Calculated properties

Task: estimate the PBEsol result for ordered PtGe₀.₅Si₀.₅ in Pmn2₁ (remark: without LO-TO splitting).
Answer: top optical phonon 392 cm⁻¹

Q: What does optB88-vdW give for chalcopyrite AgInS₂ in I4̄2d (remark: without LO-TO splitting)?
A: The top optical phonon is 303 cm⁻¹.

Q: What does PET-OMat-S+D3(BJ) (machine-learned potential) give for AgCoO₂ in R3̄m (+1.5% shear, axes [0001] and [112̄0]) (remark: without LO-TO splitting)?
A: The top optical phonon is 674 cm⁻¹.

Q: What does PBEsol give for GaBP2 in Ima2 (remark: without LO-TO splitting)?
A: The top optical phonon is 718 cm⁻¹.

Task: estimate the PET-OMAD-S (machine-learned potential) result for InRbS₂ in I4̄2d (remark: without LO-TO splitting).
Answer: top optical phonon 338 cm⁻¹

Task: estimate the PBEsol result for GaN₃Sc₂ in I4/mmm (-3.6% [001] uniaxial strain) (remark: without LO-TO splitting).
Answer: top optical phonon 729 cm⁻¹

Q: What does PBEsol give for MoOS in F4̄3m (remark: without LO-TO splitting)?
A: The top optical phonon is 402 cm⁻¹.

Task: estimate the PET-OMat-S (machine-learned potential) result for CuScO2 in P63/mmc (on the lattice of CuGaO2) (remark: without LO-TO splitting).
Answer: top optical phonon 800 cm⁻¹

Q: What does PET-MAD-S 1.6 (machine-learned potential) give for As₄BNbZn₂ in I4̄ (remark: without LO-TO splitting)?
A: The top optical phonon is 540 cm⁻¹.

Q: What does PBE give for BIn₃N₄ in P3m1 (remark: without LO-TO splitting)?
A: The top optical phonon is 1136 cm⁻¹.

Q: What does PBEsol give for ScInAl2O6 in P-3m1 (at 6 GPa) (remark: without LO-TO splitting)?
A: The top optical phonon is 807 cm⁻¹.

Task: estimate the vdW-DF-cx result for graphite (C) in P6₃/mmc (remark: without LO-TO splitting).
Answer: top optical phonon 1598 cm⁻¹
In the lab, it shows a highest zone-centre phonon of 1587 cm⁻¹ (graphite, single crystal, E1u mode, infrared-active).

Q: What does MACE-MPA-0 (machine-learned potential) give for LiBaP in P-62m (+1.6% biaxial strain in the (0001) plane) (remark: without LO-TO splitting)?
A: The top optical phonon is 256 cm⁻¹.

Task: estimate the PBE result for BaO₈P₂Sn in C2/m (remark: without LO-TO splitting).
Answer: top optical phonon 1129 cm⁻¹

Q: What does r²SCAN give for AlAs₂In₂Sb in P3m1 (remark: without LO-TO splitting)?
A: The top optical phonon is 349 cm⁻¹.

Task: estimate the MACE-MPA-0 (machine-learned potential) result for ordered TiGa₀.₅Al₀.₅ in P4/mmm (ε_biax = +2.25% in the (001) plane) (remark: without LO-TO splitting).
Answer: top optical phonon 287 cm⁻¹

Q: What does PBE+D3(BJ) give for ordered AlSe₀.₅S₀.₅ in R3m (remark: without LO-TO splitting)?
A: The top optical phonon is 477 cm⁻¹.

Q: What does LDA give for Al₂LaO₆Y in P4/mmm (remark: without LO-TO splitting)?
A: The top optical phonon is 819 cm⁻¹.

Q: What does MACE-MPA-0+D3(BJ) (machine-learned potential) give for ordered MoSe₁.₅Te₀.₅ in P3m1 (uniaxial strain ∥ [112̄0]: -1.5%, transverse dimensions constant) (remark: without LO-TO splitting)?
A: The top optical phonon is 333 cm⁻¹.

Q: What does MACE-MPA-0 (machine-learned potential) give for Ga₃N₆Sc₂Y in Pm (remark: without LO-TO splitting)?
A: The top optical phonon is 587 cm⁻¹.

Task: estimate the MACE-MPA-0 (machine-learned potential) result for LiAgCS3 in Cc (remark: without LO-TO splitting).
Answer: top optical phonon 859 cm⁻¹

Task: estimate the PBEsol result for rock-salt AsLa (under an applied pressure of 4 GPa) (remark: without LO-TO splitting).
Answer: top optical phonon 145 cm⁻¹

Task: estimate the PET-MAD-S 1.6 (machine-learned potential) result for PdPtSi in F4̄3m (+3% [001] uniaxial strain) (remark: without LO-TO splitting).
Answer: top optical phonon 312 cm⁻¹

Task: estimate the PBE+D3(BJ) result for ZrTe2 in P-3m1 (+2% biaxial strain in the (0001) plane, other dimensions held) (remark: without LO-TO splitting).
Answer: top optical phonon 217 cm⁻¹